Crystal & Case & Theory & Remark & Thermodynamic energy threshold E$_{thr}$ at 0 K [eV] \\
\hline
the gas-phase dissociative ionization e⁻ + InCl3(NH3) → InCl2(NH3) + Cl⁺ + 2 e⁻ & - & r2SCAN-D4//ωB97X-D3(BJ) & not checked against measurements & 16.96 \\
dissociation of an isolated BCl$_2$(NSi$_2$H$_6$) molecule into BCl(NSi$_2$H$_6$) and Cl⁻ upon capture of a free electron & - & r2SCAN-D4//ωB97X-D3(BJ) & not checked against measurements & 1.40 \\
gas-phase dissociative electron attachment e⁻ + CF3C≡CF → C3F3⁻ + F & parent molecule: tetrafluoropropyne & r2SCAN-D4//ωB97X-D3(BJ) & not checked against measurements & 2.77 \\
gas-phase dissociative ionization e⁻ + HfCl(OMe)3 → Hf(OMe)3 + Cl⁺ + 2 e⁻ & - & ωB97M-V//ωB97X-D3(BJ) & not checked against measurements & 18.43 \\
gas-phase reaction e + WBr$_2$ → WBr + Br⁺ + 2e & - & B2GP-PLYP-D3(BJ)//ωB97X-D3(BJ) & not checked against measurements & 15.68 \\
dissociative electron ionisation of an isolated ReF molecule (products: Re, F⁺, 2 e⁻) & - & PBE0-D3(BJ)//ωB97X-D3(BJ) & not checked against measurements; includes a large, rough spin-orbit shift; a ground state's spin is unsure & 21.90 \\
gas-phase electron-impact dissociative ionization e + CF$_2$Br → CF$_2$⁺ + Br + 2e & - & ωB97M-V//ωB97X-D3(BJ) & not checked against measurements & 12.66 \\
electron-induced gas-phase heterolytic cleavage of SiH(NSi$_2$H$_6$) to SiH⁻ and NSi$_2$H$_6$⁺ with rearrangement of the cation & - & CCSD(T)//ωB97X-D3(BJ) & not checked against measurements & 9.20 \\
gas-phase dissociative ionization e⁻ + In(vinyl)3 → In(vinyl)2 + C2H3⁺ + 2 e⁻ & - & CCSD(T)//ωB97X-D3(BJ) & not checked against measurements & 11.76 \\
gas-phase electron-impact dissociative ionization e + MoF$_2$(NH$_2$) → MoF(NH$_2$)⁺ + F + 2e & - & CCSD(T)//ωB97X-D3(BJ) & not checked against measurements & 13.21 \\
dissociation of an isolated RuBr$_2$(CO) molecule into RuBr(CO) and Br⁻ upon capture of a free electron & - & r2SCAN-D4//ωB97X-D3(BJ) & not checked against measurements; a ground state's spin is unsure & -0.13 \\
gas-phase dissociative ionization e⁻ + GeMe(OH)3 → GeMe(OH)2⁺ + OH + 2 e⁻ & - & r2SCAN-D4//ωB97X-D3(BJ) & not checked against measurements & 11.38 \\